Calculated properties

[r2SCAN+rVV10] K3Mg2Cl7 (space group I4/mmm): calculated VBM–CBM gap = 5.60 eV
[r2SCAN+rVV10] Cu2Nb2Se3S (space group P2_12_12_1): calculated VBM–CBM gap = 0.00 eV
[r²SCAN] KLa4Zn2GeAsO5 (space group P21/m): shear modulus = 37 GPa, modulus of elasticity in tension = 95 GPa
[r2SCAN+rVV10] KCuRh2Se4 (space group Cmcm): heat of formation = -0.42 eV per atom
[r2SCAN+U] CaMn3O4 (space group Pm-3m): maximum local magnetic moment = 4.29 μB, net magnetization = 0.00 T, energetic preference for ferromagnetism over the lowest-lying alternative ordering = -49 meV per magnetic atom
[HSE] Nb2O5 (space group I-4m2): calculated minimum direct band gap = 2.15 eV [expt.: Nb2O5 (orthorhombic, Pbam): band gap = 3.5 eV]
[the study of doping limits (r2SCAN+rVV10, against HSE06's band edges)] 1T-PtS2 (space group P-3m1): p-type Fermi-level pinning energy above the valence-band maximum = -1.29 eV, E_CBM − E_pin for n-type doping = -0.80 eV
[HSE] BiAs2P7 (space group P2_1/c): net spin moment = 0.00 μB/atom
[PET-MAD corrected by r2SCAN+rVV10, by classical dynamics] AgTaMoS4 (space group Cmcm), element: Ag, temperature: 600, vacancies: 0: log Dtr (or upper bound) for Ag in the ideal lattice at T = 600 K = -4.44 log₁₀ of cm²/s, log₁₀ σ_Ag (ionic, 600 K, perfect crystal, MD with DFT-corrected potential, value or upper limit) = 0.27 S/cm, Arrhenius barrier E_act for Ag diffusion in the ideal crystal, by MD with a DFT-corrected force field = 0.16 eV
[r²SCAN] HfTa3N6 (space group P21/m), (30-1) surface: electron work function = 4.76 eV
[HSE06+D3] Hg2SiS4 (space group I-42m): net spin moment = 0.00 μB/atom
[r²SCAN] CaBi2O4 (space group P42/mbc): net spin moment = 0.00 μB/atom
[GW (G0W0 from r2SCAN)] TlYTeSe (space group R3m), start: r²SCAN: calculated VBM–CBM gap = 1.86 eV
[r²SCAN] MgFeIr3Be (space group P3m1): shear modulus = 113 GPa, modulus of elasticity in tension = 291 GPa
[r2SCAN+rVV10] LiVIr2(331) slab (space group Fm-3m): surface energy = 3.21 J m-2
[r²SCAN] KMgAl3N4(01-1) slab (space group P-1): ionization potential (semilocal DFT) = 3.02 eV, semi-local DFT electron affinity (EA) = -0.85 eV
[r2SCAN+rVV10] Sn(CN2)2(023) slab (space group Pbcn): surface energy = 0.75 J m-2
[r²SCAN] double perovskite Ca2MgIrO6: maximum local magnetic moment = 1.14 μB, net magnetization = 0.00 T, energetic preference for ferromagnetism over the lowest-lying alternative ordering = -53 meV per magnetic atom
[r²SCAN] YCo4Ga (space group Cccm): V/N = 14.5 Å^3/atom
[r2SCAN+rVV10] ScSbSe3 (space group C2/c): V/N = 27.4 Å^3/atom
[HSE06, as a correction to r2SCAN+rVV10] chalcopyrite CuBS2(110) slab, against: water: HSE06-calculated ionization energy (IE) = 5.90 eV, E_vac − EC (HSE06) = 3.15 eV
[HSE] SrTa6O16 (space group Amm2): calculated VBM–CBM gap = 3.88 eV
[r²SCAN] NbMnCo3Si (space group R3m): theoretical density = 7.90 g/cm^3, decomposition energy (negative if stable) = 76 meV atom⁻¹, cohesive energy of the solid = 5.08 eV per atom, DOS(EF) = 0.44 per eV per atom
[r²SCAN] Zr8C6Sb5 (space group P2/m): V/N = 19.2 Å^3/atom
[r²SCAN] NiRuSb6(100) slab (space group Pn-3), non-spin-polarized: electron work function = 4.58 eV
[r²SCAN] Al2SiO2N2 (space group P4_122): bulk modulus K = 254 GPa
[r²SCAN] Ni5Pt3O12(100) slab (space group P1): energy of adsorption of H2O (r²SCAN meta-GGA) = -1.18 eV, energy of adsorption of NH3 (r²SCAN meta-GGA) = -1.89 eV, H2O adsorption energy minus NH3 adsorption energy with the r2SCAN meta-GGA functional = 0.71 eV
[r²SCAN] Rh2In3Sb (space group I-4m2): net spin moment = 0.00 μB/atom
[r²SCAN] DySbO3 (space group Pnma): theoretical density = 7.50 g/cm^3, decomposition energy (negative if stable) = 156 meV atom⁻¹
[r²SCAN] MgMn8Al5S (space group I4/mmm): heat of formation = -0.30 eV per atom
[r²SCAN] Cu13Ta3Nb9O36 (space group P1), (100) surface: surface energy = 0.66 J m-2
[r2SCANh] delafossite CuAlO2 (space group R-3m): net spin moment = 0.00 μB/atom